DFT results

crystal  space group  theory  mean linear thermal expansion coefficient at room temperature from r2SCAN [10⁻⁶/K]  r²SCAN mean coefficient of linear thermal expansion (CLTE) between 300 and 1000 K [10⁻⁶/K]  r2SCAN-calculated mean Grüneisen constant at room temperature  (∂P/∂T)_V at room temperature (r2SCAN) [MPa/K]
BeB2O4  R-3  r2SCAN, quasi-harmonic to first order  2.8  5.5  0.82  2.17